TASK gives Cs2KRbMg2Cd2Sb4 [Fmm2] (+1.2% uniaxial strain along [100]) a theoretical smallest direct gap of 1.295 eV.
TM gives Ca₂W₂N₅ [C2/m] a theoretical band gap of 0.00 eV.
r2SCAN+D3(BJ) predicts that C₁₀H₁₂N₂O₈S₂ [P1̄] (remark: doubtful) has a mean electron effective mass of 5.92 m_e.
r2SCAN meta-GGA gives Mo₂TiVO₈ [Cmmm] (remark: not the ground state) a density of states within about 0.4 eV of the Fermi level of 0.313 states/eV per atom, a spin polarisation near the Fermi level of 48.29 % and a largest spin moment on one atom of 1.357 μB.